Calculated properties

HSE06@PBE run on Rb₂PtC₂ (space group P3̄m1), (112̄0)-oriented surface, thickness t = 8.2 Å finished: calculated Eg (direct) = 1.328 eV
r2SCAN+D3(BJ)-ATM run on CaSO₄ (space group Pmn2₁), neutral Ca vacancy, 24-atom simulation cell finished: net μ_spin per cell = 2 μ_B, maximum atom-resolved spin moment = 0.279 μ_B
MACE-MPA-0+D3(BJ) (machine-learned potential) run on ordered W₀.₅Mo₀.₅S₂ (space group R3m), Sb-on-S substitution (site 4 of 4), 1-in-16 replacement finished: energy of substitution = 2.09 eV
MACE-MPA-0 (machine-learned potential) run on SrRuO₃ (space group Cmcm), neutral O vacancy (5-fold site), 30-site supercell, all Δμ = 0 relative to the elemental phases finished: E_form = 3.68 eV
DFT-PBE run on TaPtS3Te, sheet (remark: doubtful) finished: WF = 5.07 eV
DFT-r2SCAN run on ordered Ge₁.₅Si₁.₅C (space group P3m1), Sn-on-Ge substitution (next to 1 Ge and 3 Si), 1-in-12 replacement finished: density of states N(E) averaged over approximately EF ± 0.4 eV = 0.143 states/eV per atom
DFT-PBE run on MgZnCd4O6 (space group Cm) finished: average volume per atom = 15.2 A^3/atom
DFT-PBE run on La₃Sc (space group P6₃/mmc), (0001)-oriented surface, thickness t = 5.7 Å finished: density of states N(E) averaged over approximately EF ± 0.2 eV = 1.654 states/eV per atom
PBE+D3(BJ) run on Li₄Ag₂PbBi (space group R3m), (112̄0)-oriented surface, thickness t = 11.8 Å finished: WF = 4.04 eV
HSE06@PBE run on K₂HgO₂ (space group I4/mmm), (100)-oriented surface, thickness t = 5.8 Å finished: calculated VBM–CBM gap = 1.92 eV
DFT-PBE run on Sn2SiGe3 (space group P3m1) finished: a-axis length = 4.250 Å, lattice parameter c = 10.43 Å
DFT-PBE run on Ta₂W₃Mo₂ (space group Fmm2), Nb-on-W substitution (next to 4 Mo and 4 W), 8.33% Nb doping finished: density of states N(E) averaged over approximately EF ± 0.4 eV = 0.536 states/eV per atom
vdW-DF-cx run on GaN, (101̄0) thin film, thickness t ≈ 11 Å finished: ionisation energy = 5.64 eV
DFT-PBE run on Al3GaP4 (space group Cm), (010) surface, 9.6 Å film finished: electron affinity (EA) = 3.97 eV
DFT-PBE run on SrCl₂ (space group Pnnm), (010)-oriented surface, thickness t = 6.6 Å (remark: doubtful: it includes the strain energy of another functional's geometry) finished: surface energy = 0.23 J/m²
DFT-PBE run on BiSbSeTe2, sheet finished: ionisation energy = 5.20 eV
DFT-r2SCAN run on AuPS4 (space group I-4), (100) surface, 9.8 Å film (remark: doubtful: it includes the strain energy of another functional's geometry) finished: surface energy = -0.23 J/m²
PET-OMAD-S (machine-learned potential) run on ordered Ga₀.₆Al₀.₄As₀.₂Sb₀.₈ (space group Imm2), (100)-oriented surface, thickness t = 6.4 Å finished: surface energy = 0.58 J/m²
PBE+D3(BJ) run on gamma-InSe (space group R3m), under -0.5% of biaxial strain in the (0001) plane finished: a-axis length = 4.018 Å, lattice parameter c = 25.00 Å; vs experiment: unstrained InSe (rhombohedral, R3m): a = 4.005, c = 24.96 Å (X-ray diffraction)
DFT-PBEsol run on ZrN (space group P63/mmc), neutral N interstitial, 36-atom cell, N-rich finished: E_form = 2.76 eV
DFT-PBEsol run on ilmenite-type LiNbO₃, (112̄0)-oriented surface, thickness t = 7.8 Å finished: ionisation energy = 7.03 eV
PW91 run on TaTi₃Si₄ (space group Fmmm) finished: density of states N(E) averaged over approximately EF ± 0.4 eV = 0.605 states/eV per atom, enthalpy of mixing ΔH_mix from the Cmmm end members TiSi and TaSi = 3.273 meV per atom
r2SCAN+rVV10 run on Sn2GeSSe5, Sb substituting for Sn (next to 2 S and 4 Se) in a sheet, 1 in 6 (remark: doubtful) finished: WF = 5.69 eV
DFT-PBEsol run on LiAlF₄, (110) thin film, ~9 Å thick, outermost F replaced by Cl finished: electron affinity (EA) = 2.90 eV